Calculated properties

Within rev-vdW-DF2, B2NP (space group Pmm2) is found to have a maximum first-shell B–neighbour separation r_max of 1.556 angstrom.
Within LDA, wurtzite BP (space group P63mc) (remark: doubtful: it includes the strain energy of another functional's geometry) is found to have an energy difference ΔE with respect to the zincblende phase of 9.84 meV per atom.